Calculated properties

Crystal, Symmetry, Case, Functional, Remark, Result, measured
gold(I) bromide, -, "Br-site Te (TeBr) in a sheet, 5.56% Te", AM05, "doubtful: the cells may differ in a second way, such as a distortion that only some of them made, so their differences needn't come from the stated change", E_vac − E_VBM 5.25 eV, -
KSrCO₃F, P6̄m2, "(112̄0) surface plane, 10.5 Å film", r2SCAN, -, mean distance to the closest neighbouring atom 1.822 Å; separation of the film's two opposite outermost atomic planes 9.954 Å; smallest interatomic separation 1.261 Å, -
dolomite-type BaB2TiO6, R-3, "neutral B vacancy, 30-atom cell, from the pure elements", r2SCAN, -, formation energy E_f 10.51 eV, -
tungsten dinitride, P6₃/mmc, "(112̄0) surface plane, 5.9 Å film", PBE, -, mean distance to the closest neighbouring atom 1.577 Å; separation of the film's two opposite outermost atomic planes 4.369 Å; smallest interatomic separation 1.324 Å, -
Ca₂PtZn, Amm2, "(010) surface plane, 4.2 Å film", PBE, -, mean distance to the closest neighbouring atom 2.701 Å; separation of the film's two opposite outermost atomic planes 3.083 Å; smallest interatomic separation 2.538 Å, -
zirconium ditelluride, P3̄m1, "two-dimensional structure, 3 layers", LDA, -, density of states within about 0.2 eV of the Fermi energy 0.332 states/eV per atom, -
"cubic cobalt(II,III) oxide", -, "neutral O monovacancy (VO), 28-atom cell", AM05, doubtful, cell spin magnetic moment 0.156 μ_B; max. atomic spin moment ms 2.159 μ_B, -
Janus SnSSe, P3m1, "two-dimensional structure, 1 layer", SCAN, doubtful, E_vac − E_VBM 6.61 eV, -
cubic lanthanum oxyfluoride, F4̄3m, "(110) surface plane, 8.2 Å film", PBE, -, E_vac − E_VBM 4.91 eV, -
body-centered cubic tantalum, -, "(110) surface plane, 7.0 Å film", LDA (VWN), doubtful: it includes the strain energy of another functional's geometry, surface formation energy 2.69 J/m², "Ta (bcc, Im-3m): mean surface energy 2.8 J/m²"
lanthanum oxide, P3̄m1, "neutral O monovacancy (VO) (6-fold site), under -1% of biaxial strain in the (0001) plane, 30-atom cell, La-rich", PBE, doubtful: it includes the strain energy of another functional's geometry, formation energy E_f 0.86 eV, -
Bi₃SbSeTe₅, Pm, "two-dimensional structure, 2 layers", HSE06@PBE, -, theoretical energy gap 0.79 eV, -
CdSnTe₃, R3m, "(112̄0) surface plane, 6.5 Å film", LDA, -, theoretical smallest valence-to-conduction band gap at the same k-point 0.242 eV, -
epsilon-titanium hydride, -, "H-site O (OH), 6.25% O", PBEsol, -, density of states within about 0.4 eV of the Fermi energy 0.428 states/eV per atom, -
ordered CsCl₀.₅Br₀.₅, P4/mmm, "Cl-site S (SCl), 1 in 8", r²SCAN+rVV10, -, cell spin magnetic moment 1 μ_B; max. atomic spin moment ms 0.509 μ_B, -
Zr₃Ti₂VC₆, C2/m, "(010) surface plane, 9.6 Å film", r2SCAN, doubtful: it includes the strain energy of another functional's geometry, surface formation energy 3.27 J/m², -
ordered Si₀.₅Ge₂.₅N₄, Pm, "Ge-site B (BGe) (site 3 of 5), 1 in 10", PBEsol, -, a-axis length 7.903 Å; b 3.008 Å; c 7.879 Å; mean dopant–neighbour distance over the 4 closest atoms 1.605 Å; change in cell volume per atom -3.817 %, -
ordered Ta₀.₇₅Nb₀.₂₅C, Cmmm, "Ta-site Mo (MoTa) (site 2 of 2), 1 in 12", PET-OMAD-S (machine-learned potential), -, substitution energy E_sub 1.60 eV, -
AlBAs₂, "R3m, rhombohedral", "substitutional Zn on the B site, 1 in 7", PBE, -, a-axis length 3.741 Å; c 18.96 Å; mean dopant–neighbour distance over the 4 closest atoms 2.472 Å; change in cell volume per atom 2.365 %, -
Ru₃Ga, P6₃/mmc, -, RPBE, -, theoretical energy gap 0.00 eV, -
ordered PtGe₀.₅Si₀.₅, Pmn2₁, "(100) surface plane, 3.6 Å film", PBEsol, -, work function φ 4.95 eV, -
vanadium diselenide, P3̄m1, "two-dimensional structure, 2 layers", PBE+D3(BJ), not the ground state, cleavage energy 0.62 J/m², -
niobium pentoxide, Pbam, "Nb-site Sn (SnNb), 1 in 8", HSE06, -, theoretical widest gap in the density of states around EF 2.125 eV; theoretical ε(lowest unoccupied) − ε(highest occupied) 2.059 eV; cell spin magnetic moment 1 μ_B; max. atomic spin moment ms 0.717 μ_B, undoped Nb2O5 (U3O8 type): band gap 3.3 eV
TaNbS4, Cm, "sheet, 2 layers", PBE, -, theoretical energy gap 0.00 eV, -
CsZnBr3, P63/mmc, -, PET-OMat-S (machine-learned potential), -, c44 1.22 GPa; Poisson's ratio (Voigt–Reuss–Hill average) 0.347; vL (polycrystal) 1.985 km s⁻¹; polycrystalline transverse sound velocity 0.962 km s⁻¹; θD from elastic constants 99.03 K, -
Li₂AuGa, F4̄3m, "(110) surface plane, 8.7 Å film", r2SCAN, -, density of states within about 0.2 eV of the Fermi energy 0.243 states/eV per atom, -
ordered Ge₀.₂₅Si₀.₇₅, R3, "neutral Si monovacancy (VSi) (site 3 of 5), 24-atom cell, Si-rich", SevenNet-0 (machine-learned potential), -, formation energy E_f 2.37 eV, -
FeNiB₂, Pmc2₁, "B-site S (SB) (site 1 of 2), 6.25% S", PBE, -, density of states within about 0.4 eV of the Fermi energy 0.541 states/eV per atom; near-EF spin polarization 0.04 %; cell spin magnetic moment 0.884 μ_B; max. atomic spin moment ms 0.542 μ_B, -
Mo4S6SeTe, P3m1, "Cl substituting for S (site 5 of 6), 1 in 18", PBE+D3(BJ), -, a-axis length 3.207 Å; c 24.62 Å; mean dopant–neighbour distance over the 3 closest atoms 2.512 Å; change in cell volume per atom 0.039 %, -
TiSi2-type titanium digermanide, -, -, optB88-vdW, -, density of states within about 0.2 eV of the Fermi energy 0.354 states/eV per atom, -
GeSiO4, P21, "(001) surface, 7.1 Å film", PBE, -, surface formation energy 1.40 J/m², -
C40 tantalum disilicide, P6₄22, "(0001) surface plane, 11.0 Å film", SevenNet-0 (machine-learned potential), -, surface formation energy 1.57 J/m², -